Simulation summary

crystal & space group & system & method & electron effective mass [m_0] \\
\hline
tetragonal ordered AlAs0.8Sb0.2 & I-4 & +1.5% [001] uniaxial strain & hybrid DFT (HSE06) & 0.32 \\
cubic BaSrZrTiO6 & F-43m & +4.5% [001] uniaxial strain & DFT (PBEsol) & 0.61 \\
rhombohedral NaIBr2 & R-3m & - & DFT (PBEsol) & 0.40 \\
tetragonal ordered Mg0.5Cd0.5Se & P-4m2 & keeping the MgCdS2 lattice & GLLB-SC & 0.19 \\
rhombohedral B5PAs3Sb & R3m & biaxially strained by +1% in the (0001) plane & DFT (r2SCAN) & 0.32 \\
tetragonal CBr4 & I-42m & - & DFT (r2SCAN) & 1.57 \\
monoclinic Mg4Zn3CdSe8 & C2 & uniaxial strain ∥ [001]: +4.5%, transverse dimensions constant & DFT (PBEsol) & 0.13 \\
tetragonal Sr3In2O6 & I4/mmm & biaxially strained by -1.5% in the (001) plane & DFT (r2SCAN) & 0.33 \\
monoclinic GaBr2 & C2/m & - & SOGGA11 & 0.59 \\
tetragonal NaNbO3 & P4mm & shear strain of +1.8% between the [001] and [110] directions & DFT (PBEsol) & 0.46 \\
tetragonal MgGeO3 & P4mm & - & rev-vdW-DF2 & 0.24 \\
triclinic C12H16NiO2S8 & P-1 & at 4 GPa & HSE06+D3(BJ) & 1.44 \\